Simulation summary

| Formula | Case | Theory | Remark | Nearest-neighbour In–O distance, charge state +3 [Å] | off-centre displacement of the In atom at charge +3 [Å] | Nearest-neighbour In–O distance, charge state +2 [Å] | off-centre displacement of the In atom at charge +2 [Å] | Nearest-neighbour In–O distance, charge state -1 [Å] | off-centre displacement of the In atom at charge -1 [Å] |
|---|---|---|---|---|---|---|---|---|---|
| zircon (ZrSiO4) | In(Si) defect | DD-RSH-CAM | this charge state isn't settled | 1.95 | 1.70 | 1.93 | 1.45 | 1.95 | 0.01 |